First-principles data

RhCo2Ni(11-20) slab (P3m1), d_slab = 6.4 Å; HSE06; density of states within about 0.2 eV of the Fermi level 0.241 states/eV per atom; spin polarisation near the Fermi level 10.19 %; largest spin moment on one atom 2.217 μB
CdGaSbS (R3m), Ge substitutional on Ga, substitution level 1/7; r²SCAN+rVV10; computed widest gap near the Fermi level 0.468 eV; computed gap between filled and empty levels 0.000 eV
NiCu5Al4(010) slab (Cm), d_slab = 4.1 Å; HSE06; work function 4.56 eV
CaLa2Pd(001) slab (Pnma), d_slab = 9.6 Å; r²SCAN; surface energy 0.80 J/m²